First-principles data

1. InAl2N3 (P3m1), -3% uniaxial strain along [0001]: PBEsol on HSE06 bands + SOC isotropic average of the electron mobility at room temperature 801.6 cm²/(V s), electron mobility along the stress direction at room temperature 826.2 cm²/(V s), mean transverse electron mobility (⊥ to the loading axis, 300 K) 789.4 cm²/(V s), p-type carrier mobility at room temperature (orientational average) 30.81 cm²/(V s), hole mobility along the stress direction at room temperature 1.294 cm²/(V s), mean hole mobility transverse to the applied stress at room temperature 45.57 cm²/(V s)
2. ScAsO4 (Cmmm): PBEsol on HSE06 bands + SOC isotropic average of the electron mobility at room temperature 213.2 cm²/(V s)
3. Mg3ZnO4 (Pm-3m), -3% uniaxial strain along [111]: PBEsol on HSE06 bands + SOC isotropic average of the electron mobility at room temperature 331.9 cm²/(V s), electron mobility along the stress direction at room temperature 323.2 cm²/(V s), mean transverse electron mobility (⊥ to the loading axis, 300 K) 336.3 cm²/(V s)
4. chalcopyrite MgSiN2 (I-42d): PBEsol on HSE06 bands + SOC isotropic average of the electron mobility at room temperature 279.5 cm²/(V s), electron mobility in the ab plane at room temperature 290.3 cm²/(V s), c-axis electron mobility at room temperature 257.9 cm²/(V s), average electron mobility μ_e parallel to the strain plane at room temperature 290.3 cm²/(V s), μ_e,⊥(300 K) along the strain-plane normal 257.9 cm²/(V s)
5. MgZnO2 (R-3m), +5.4% shear strain between [0001] and [11-20]: PBEsol on HSE06 bands + SOC isotropic average of the electron mobility at room temperature 190.5 cm²/(V s)
6. zinc-blende MgSe (F-43m), +3% biaxial strain in the (110) plane: PBEsol on HSE06 bands + SOC isotropic average of the electron mobility at room temperature 292.8 cm²/(V s), average electron mobility μ_e parallel to the strain plane at room temperature 300.8 cm²/(V s), μ_e,⊥(300 K) along the strain-plane normal 276.7 cm²/(V s), p-type carrier mobility at room temperature (orientational average) 25.67 cm²/(V s), average hole drift mobility in the plane of strain at room temperature 11.36 cm²/(V s), mobility of holes along the normal to the strained plane at room temperature 54.28 cm²/(V s)
7. InB3N4 (Cm): PBEsol on HSE06 bands + SOC isotropic average of the electron mobility at room temperature 110.0 cm²/(V s), average electron mobility μ_e parallel to the strain plane at room temperature 83.94 cm²/(V s), μ_e,⊥(300 K) along the strain-plane normal 162.2 cm²/(V s), p-type carrier mobility at room temperature (orientational average) 12.99 cm²/(V s), average hole drift mobility in the plane of strain at room temperature 18.04 cm²/(V s), mobility of holes along the normal to the strained plane at room temperature 2.885 cm²/(V s)
8. Sr3SeTe2 (P-3m1): PBEsol on HSE06 bands + SOC isotropic average of the electron mobility at room temperature 59.12 cm²/(V s), electron mobility in the ab plane at room temperature 59.16 cm²/(V s), c-axis electron mobility at room temperature 59.04 cm²/(V s), p-type carrier mobility at room temperature (orientational average) 41.07 cm²/(V s), in-plane (ab) hole mobility at room temperature 49.00 cm²/(V s), hole mobility parallel to c at room temperature 25.21 cm²/(V s)
9. B3N2P (I-4m2), -0.8% uniaxial strain along [110]: PBEsol on HSE06 bands + SOC isotropic average of the electron mobility at room temperature 508.4 cm²/(V s), electron mobility along the stress direction at room temperature 206.8 cm²/(V s), mean transverse electron mobility (⊥ to the loading axis, 300 K) 659.3 cm²/(V s), p-type carrier mobility at room temperature (orientational average) 149.4 cm²/(V s), mean hole mobility transverse to the applied stress at room temperature 131.6 cm²/(V s)
10. Na3LiSe2 (P-4m2): PBEsol on HSE06 bands + SOC isotropic average of the electron mobility at room temperature 80.84 cm²/(V s), electron mobility in the ab plane at room temperature 78.87 cm²/(V s), c-axis electron mobility at room temperature 84.80 cm²/(V s)
11. B3 BeS, -2% biaxial strain in the (111) plane: PBEsol on HSE06 bands + SOC isotropic average of the electron mobility at room temperature 607.6 cm²/(V s), average electron mobility μ_e parallel to the strain plane at room temperature 602.9 cm²/(V s), μ_e,⊥(300 K) along the strain-plane normal 617.0 cm²/(V s), p-type carrier mobility at room temperature (orientational average) 210.1 cm²/(V s), average hole drift mobility in the plane of strain at room temperature 269.9 cm²/(V s), mobility of holes along the normal to the strained plane at room temperature 90.67 cm²/(V s)
12. wurtzite ZnTe (P63mc), +4.5% uniaxial strain along [0001]: PBEsol on HSE06 bands + SOC isotropic average of the electron mobility at room temperature 1054 cm²/(V s), electron mobility along the stress direction at room temperature 1227 cm²/(V s), mean transverse electron mobility (⊥ to the loading axis, 300 K) 967.9 cm²/(V s), p-type carrier mobility at room temperature (orientational average) 202.5 cm²/(V s), hole mobility along the stress direction at room temperature 80.40 cm²/(V s), mean hole mobility transverse to the applied stress at room temperature 263.5 cm²/(V s); vs measured: ZnTe (phase not stated): electron mobility = 340 cm²/(V s) (298 K, measured on illuminated samples); unstrained ZnTe (F-43m): hole mobility = 100 cm²/(V s) (298 K)